{"compound": "reaction CH₃C(O)NCH₂* + O* → CH₃C(O)NCH* + OH* on the Ru(0001) surface", "method": "harmonic transition-state theory on rev-vdW-DF2", "remark": "this method missed its lab check on barriers", "log10 of the forward rate constant in s⁻¹ at 200 °C, per site at unit coverages": -2.7, "log10 of the forward rate constant in s⁻¹ at 300 °C, per site at unit coverages": 0.1, "log10 of the forward rate constant in s⁻¹ at 400 °C, per site at unit coverages": 2.1, "log10 of the reverse rate constant in s⁻¹ at 300 °C, per site at unit coverages": 5.4}